First-principles data

We ran MS2 on a neutral Si-on-Mo antisite defect (Si_Mo) in NbWMo2Si8 (I4/mmm, No. 139) (24 atoms per supercell) and found that its density of states within about 0.4 eV of the Fermi level is 0.270 states/eV per atom. When Ca5Ag2Al (Fmmm) is calculated with MGGAC, the density of states within about 0.4 eV of the Fermi level is 0.595 states/eV per atom. When an Ag-on-Au substitution (Ag_Au) in Y5Ru2Au (Fmmm, No. 69) (site fraction 1/4) is calculated with r2SCAN+SOC, the density of states within about 0.4 eV of the Fermi level is 0.751 states/eV per atom. When WRh3 (P63/mmc, No. 194) is calculated with DFT (r2SCAN), the density of states within about 0.4 eV of the Fermi level is 0.683 states/eV per atom. We ran DFT (r2SCAN) on a neutral Au vacancy defect (Vac_Au) in AgAuSn (F-43m, No. 216) (24 atoms per supercell) and found that its density of states within about 0.4 eV of the Fermi level is 0.376 states/eV per atom. We ran DFT (r2SCAN) on Zr substituting for Ti (next to 12 Co, 2 Ta and 2 Ti) in Ti2TaMoCo8 (Pmm2) (1 in 4) (remark: doubtful) and found that its density of states within about 0.4 eV of the Fermi level is 1.031 states/eV per atom, its spin polarisation near the Fermi level is -19.08 %, its net spin moment of the cell is 22.17 μB and its largest spin moment on one atom is 1.483 μB. When ε-Fe5Al8 is calculated with BEEF-vdW, the density of states within about 0.4 eV of the Fermi level is 0.527 states/eV per atom, the spin polarisation near the Fermi level is -52.88 % and the largest spin moment on one atom is 1.901 μB. We ran hybrid DFT (HSE06) on NbWCo6 (Pmm2) and found that its density of states within about 0.4 eV of the Fermi level is 0.455 states/eV per atom, its spin polarisation near the Fermi level is -16.09 % and its largest spin moment on one atom is 1.600 μB. When a Cr-on-Al substitution (Cr_Al) in AlB2 (P6/mmm, No. 191) (with 4.17% chromium) is calculated with DFT (r2SCAN), the density of states within about 0.4 eV of the Fermi level is 0.134 states/eV per atom. When V6WMo (P4/mmm, No. 123) is calculated with HISS, the density of states within about 0.4 eV of the Fermi level is 1.110 states/eV per atom. We ran DFT (r2SCAN) on a Ba-on-La substitution (Ba_La) in CaLaPdCu (F-43m, No. 216) (site fraction 1/8) and found that its density of states within about 0.4 eV of the Fermi level is 0.609 states/eV per atom. We ran DFT (PBEsol) on V2CSi (P63/mmc, No. 194) and found that its density of states within about 0.4 eV of the Fermi level is 0.605 states/eV per atom. When CoNi3Pt4Se16 (P1, No. 1) is calculated with hybrid DFT (HSE06), the density of states within about 0.4 eV of the Fermi level is 0.168 states/eV per atom. We ran DFT (r2SCAN) on a Bi-on-Ta substitution (Bi_Ta) (next to 4 S and 2 Se) in Ta3MoS6Se2 (Imm2, No. 44) (site fraction 1/6) (remark: doubtful: the cells may differ in a second way, such as a distortion that only some of them made, so their differences needn't come from the stated change) and found that its density of states within about 0.4 eV of the Fermi level is 0.451 states/eV per atom. When an As-on-N substitution (As_N) in TaMoN (P4/nmm, No. 129) (with 25% arsenic) is calculated with DFT (PBEsol), the density of states within about 0.4 eV of the Fermi level is 0.429 states/eV per atom. When ScZrPd6 (P4/mmm) is calculated with r2SCAN+rVV10 (remark: doubtful), the density of states within about 0.4 eV of the Fermi level is 0.300 states/eV per atom.